compound	system	method	remark	result
amorphous InGaZnO4 with a low mass density of 5.24 g cm⁻³	In atom (bonded to 5 O; to 4 O without the defect; 3.65 Å from the defect) at an O vacancy holding one H (charge -1; as H on metal; the missing O was bonded to 1 In, 1 Ga and 1 Zn; nearest metals Zn at 1.6 Å, Ga at 2.1 Å, In at 2.7 Å, In at 3.6 Å and In at 3.7 Å)	r2SCAN meta-GGA	such values missed their lab check, which had only other elements; a learned potential made the glass; metals trap two of the electrons, and in HSE06 such forms are almost never as stable as charge +1; includes a lasting rearrangement of the glass	¹¹⁵In NQCC (C_Q) 358 MHz; η_Q 0.42
amorphous In-Ga-Zn oxide (In:Ga:Zn = 3:1:1)	In atom (with a share of the trapped electrons; neighbours O at 2.16, 2.22, 2.25, 2.32 and 2.33 Å; nearest metal In at 2.88 Å; 1.8 Å from the defect) at an O vacancy (charge 0; the missing O was bonded to 3 In; nearest metals In at 1.7 Å, In at 1.8 Å, In at 2.2 Å, In at 3.2 Å and Ga at 3.6 Å)	HSE06 on r2SCAN geometries	such values missed their lab check, which had only other elements; a learned potential made the glass	¹¹⁵In NQCC (C_Q) 188 MHz; η_Q 0.77
amorphous multicomponent oxide with In, Ga and Zn cations in a mole ratio of 4:2:3	In atom (bonded to 5 O; 3.17 Å from the defect) at interstitial H (charge +1; as a hydroxyl; nearest metals Zn at 2.3 Å, Zn at 2.4 Å, Zn at 2.8 Å, In at 2.9 Å and Zn at 2.9 Å)	r2SCAN meta-GGA	such values missed their lab check, which had only other elements; a learned potential made the glass	¹¹⁵In NQCC (C_Q) 234 MHz; η_Q 0.82
amorphous In-Ga-O with In:Ga = 3:1	In atom (bonded to 6 O at 2.04 to 2.42 Å), defect-free quenched configuration #3	r2SCAN with semicore states	such values missed their lab check, which had only other elements; a learned potential made the glass	¹¹⁵In NQCC (C_Q) -301 MHz
In2O3 in the amorphous phase	In atom (bonded to 5 O; 3.00 Å from the defect) at interstitial H (charge -1; as a hydroxyl; nearest metals In at 2.9 Å, In at 2.9 Å, In at 2.9 Å, In at 3.0 Å and In at 3.0 Å)	LAK on r2SCAN geometries	such values missed their lab check, which had only other elements; a learned potential made the glass; it may ionize in a larger cell; metals trap two of the electrons, and in HSE06 such forms are almost never as stable as charge +1; includes a lasting rearrangement of the glass	¹¹⁵In NQCC (C_Q) 201 MHz
amorphous multicomponent oxide with In, Ga and Zn cations in a mole ratio of 4:1:1	In atom (bonded to 5 O; 3.50 Å from the defect) at an O vacancy holding one H (charge +1; as H on metal; the missing O was bonded to 4 In; nearest metals In at 2.0 Å, In at 2.1 Å, In at 2.2 Å, In at 2.8 Å and In at 3.7 Å)	HSE06 on r2SCAN geometries	such values missed their lab check, which had only other elements; a learned potential made the glass	¹¹⁵In NQCC (C_Q) 166 MHz
amorphous multicomponent oxide with In, Ga and Zn cations in a mole ratio of 2:1:1	In atom (with a share of the trapped electrons; neighbours O at 2.08, 2.23, 2.24 and 2.28 Å; nearest metal In at 2.78 Å; 2.01 Å from the defect) at an O vacancy holding one H (charge -1; as H on metal; the missing O was bonded to 3 In and 1 Zn; nearest metals In at 2.0 Å, In at 2.1 Å, Zn at 2.3 Å, In at 2.5 Å and Zn at 3.3 Å)	HSE06 on r2SCAN geometries	such values missed their lab check, which had only other elements; a learned potential made the glass; it may ionize in a larger cell; metals trap two of the electrons, and in HSE06 such forms are almost never as stable as charge +1; includes a lasting rearrangement of the glass	¹¹⁵In NQCC (C_Q) 236 MHz; η_Q 0.74
amorphous In-Ga-Zn oxide (In:Ga:Zn = 3:1:2)	In atom (bonded to 6 O at 2.14 to 2.29 Å), defect-free, quenched sample 6	r2SCAN with semicore states	such values missed their lab check, which had only other elements; a learned potential made the glass	¹¹⁵In NQCC (C_Q) 209 MHz